With r2SCAN+rVV10, we obtain for a surface Al atom (bonded to 5 O; 2.4 Å below the adsorbate-free surface's top heavy atom) beside reacted AlMe2Cl (split into C2H6Al (on Al and O) and Cl (on Al)) on clean surface of Al₂O₃ in the amorphous phase (surface coverage 0.90 nm⁻²) (remark: one small patch, and a learned potential made the glass; other products may be lower) a shortest bond length Al-O of 1.81 Å and a longest bond length Al-O of 1.89 Å.